crystal & space group & system & functional & remark & result \\
\hline
clean (111) surface of rhodium & - & surface Rh atom (bonded to H and 9 Rh, and to Si of the adsorbate; 0.1 Å above the adsorbate-free surface's top heavy atom; one of 2 alike) beside reacted SiH3 (split into SiH (on Rh) and 2 × H (on Rh)), 1.01 nm⁻² coverage & r2SCAN on r2SCAN+rVV10 geometries & other products may be lower & ground-state partial charge on Rh from Bader analysis -0.32 e; net Bader charge of the core-ionized rhodium atom, core-hole charge included -0.36 e \\
Rh interstitial in a-Ru46W28N26 & - & relaxed from the largest voids, site-averaged & DFT-r2SCAN & a learned potential made the glass & q_Bader(Rh) at the energy minimum -0.02 e; V_Bader(Rh) at the energy minimum 15.5 Å³; magnetic moment on Rh at its relaxed site 0.0 Bohr magnetons; separation of the rhodium atom from its closest neighbor in the relaxed state 2.12 Å \\
one Rh atom on suspended single-layer 1H-WS2 with a vacancy cluster of one W plus three nearest-neighbour S atoms, cut from the top face & - & in its adsorbed configuration, reached from the upper face & r2SCAN+rVV10 & - & QB(Rh) 0.01 e; m_Hirshfeld(Rh) 0.10 Bohr magnetons; total magnetic moment 1 Bohr magnetons; nearest-neighbour Rh–S distance 2.28 Å; nearest-neighbour Rh–W distance 2.85 Å \\
an extra Rh atom in fluorosilicate glass (SiOF) with 7% F & - & charge +1, mean over cells & DFT-r2SCAN & the glass is a bond-switching model & Rh Bader charge, transition-state configuration of migration 0.77 e; M_tot at the migration TS 2 Bohr magnetons; first-neighbor distance of Rh at the saddle point for migration 2.27 Å; transition-state strain energy of the glass matrix for migration 0.48 eV \\
one Rh atom on suspended single-layer 1H-MoTe2 with one O substituting for Te on the upper side & - & in its adsorbed configuration, reached from the upper face & r2SCAN+rVV10 & - & QB(Rh) -0.10 e; m_Hirshfeld(Rh) 0.34 Bohr magnetons; total magnetic moment 1 Bohr magnetons; nearest-neighbour Rh–O distance 2.20 Å; nearest-neighbour Rh–Mo distance 2.43 Å; nearest-neighbour Rh–Te distance 2.45 Å \\
Ag & Fm-3m, #225 & Rh substituting for Ag at the (111) coherent twin boundary & DFT-r2SCAN & - & net atomic charge of Rh from Bader analysis, site nearest the fault plane -0.24 e; nearest-neighbour distance of Rh at the site closest to the fault plane 2.87 Å; Bader charge on Rh in the bulk-like region far from the fault -0.24 e; nearest-neighbor distance of Rh far from the fault 2.866 Å; V_rel (far from the fault) -4.7 Å³ \\
Rh interstitial in a-Ta4N5 & - & relaxed from the largest voids, site-averaged & DFT-r2SCAN & a learned potential made the glass & net Bader charge on Rh at the saddle point of the lowest-barrier jump -0.30 e; QTAIM atomic volume of Rh at the saddle point of the hop with the smallest migration barrier 18.5 Å³; Rh magmom at the transition state of the easiest hop 0.0 Bohr magnetons; closest-atom distance from Rh at the transition state of the lowest-barrier diffusion hop 2.20 Å \\
one Rh atom on free-standing pristine monolayer 1H-MoS2, at 4% biaxial tension & - & adatom at its binding site & r2SCAN+rVV10 & - & QB(Rh) 0.27 e; m_Hirshfeld(Rh) 0.57 Bohr magnetons; total magnetic moment 1 Bohr magnetons; nearest-neighbour Rh–S distance 2.26 Å; nearest-neighbour Rh–Mo distance 2.66 Å \\
one Rh atom adsorbed on 2% biaxially tensile-strained free-standing pristine monolayer h-BN & - & adatom at its binding site & r2SCAN+rVV10 & - & QB(Rh) 0.13 e; m_Hirshfeld(Rh) 0.93 Bohr magnetons; total magnetic moment 1 Bohr magnetons; nearest-neighbour Rh–N distance 2.11 Å; nearest-neighbour Rh–B distance 2.25 Å \\
Rh interstitial in a-Si3N4 & - & charge +2 e, most stable site in each amorphous cell, cell-averaged & DFT-r2SCAN & a learned potential made the glass; the guest binds to a flaw of the glass in some cells & QB(Rh) 0.57 e; total magnetic moment 1 Bohr magnetons \\
Rh interstitial in a-InGaZnO4 & - & charge q = +2, average of all cells & DFT-r2SCAN & a learned potential made the glass & Rh Bader charge, transition-state configuration of migration 0.91 e; M_tot at the migration TS 1 Bohr magnetons; first-neighbor distance of Rh at the saddle point for migration 1.95 Å; transition-state strain energy of the glass matrix for migration 3.41 eV \\
substitutional rhodium on an tungsten site in a-Ni55W45 & - & mean across local environments, one per site & DFT-r2SCAN & a learned potential made the glass & QB(Rh) -0.69 e; QTAIM atomic volume of Rh 16.1 Å³; magnetic moment per Rh atom 0.0 Bohr magnetons; minimum interatomic distance to Rh 2.54 Å \\
one Rh atom on free-standing monolayer 1H-MoSe2 with one Se vacancy in the upper face & - & where it lands from below & r2SCAN+rVV10 & - & QB(Rh) 0.11 e; m_Hirshfeld(Rh) 0.70 Bohr magnetons; total magnetic moment 1 Bohr magnetons; nearest-neighbour Rh–Se distance 2.34 Å; nearest-neighbour Rh–Mo distance 2.76 Å \\
monoclinic HfO2 & - & Rh interstitial (Rh_i), charge +1, atom: Rh with 4 O at 2.04 Å and 2 Hf at 2.51 Å, part of the defect & DFT-r2SCAN & - & ground-state q_Bader(Rh) 0.46 e \\
Rh interstitial in a-WSi2 & - & relaxed from the largest voids, site-averaged & DFT-r2SCAN & a learned potential made the glass & net Bader charge on Rh at the saddle point of the lowest-barrier jump -1.15 e; QTAIM atomic volume of Rh at the saddle point of the hop with the smallest migration barrier 17.9 Å³; Rh magmom at the transition state of the easiest hop 0.0 Bohr magnetons; closest-atom distance from Rh at the transition state of the lowest-barrier diffusion hop 2.28 Å \\
Rh on W's site in amorphous W4N & - & mean over sites & DFT-r2SCAN & a learned potential made the glass & QB(Rh) -0.76 e; QTAIM atomic volume of Rh 16.7 Å³; magnetic moment per Rh atom 0.0 Bohr magnetons; minimum interatomic distance to Rh 2.36 Å \\
NiAl & Pm-3m & Rh migration by the vacancy mechanism, on Al's site, paired with a vacancy of Al & DFT-r2SCAN & - & Bader charge of Rh in the lowest-energy configuration -1.20 e; magnetic moment of Rh in the lowest-energy state 0.0 Bohr magnetons; ground-state relaxation volume -6.3 Å³; nearest rhodium-nickel separation in the lowest-energy state 2.57 Å; nearest rhodium-aluminum separation in the lowest-energy state 2.60 Å \\
Rh interstitial in a-Al2O3 & - & charge +2 e, most stable site in each amorphous cell, cell-averaged & DFT-r2SCAN & a learned potential made the glass & QB(Rh) 0.91 e; total magnetic moment 1 Bohr magnetons \\
free-standing defect-free graphene with one Rh adatom, at 4% biaxial tensile strain & - & adatom at its binding site & r2SCAN+rVV10 & - & QB(Rh) 0.37 e; m_Hirshfeld(Rh) 0.86 Bohr magnetons; total magnetic moment 1 Bohr magnetons; nearest-neighbour Rh–C distance 2.27 Å \\
Cu & Fm-3m, #225 & Rh at a substitutional site (RhCu), supercell size: 108 sites & DFT-r2SCAN & - & net Bader charge of rhodium -0.43 e; shortest Rh-Cu interatomic distance 2.56 Å; offset Δr(Rh) from the lattice site 0.00 Å; number of atoms in the first coordination shell around Rh 12; trace of the relaxation volume tensor 3.2 Å³; isotropic part of the elastic dipole tensor 3.2 eV \\
Rh interstitial in a-W36Si14N50 & - & relaxed from the largest voids, site-averaged & DFT-r2SCAN & a learned potential made the glass & q_Bader(Rh) at the energy minimum -0.23 e; V_Bader(Rh) at the energy minimum 18.3 Å³; magnetic moment on Rh at its relaxed site 0.0 Bohr magnetons; separation of the rhodium atom from its closest neighbor in the relaxed state 2.13 Å \\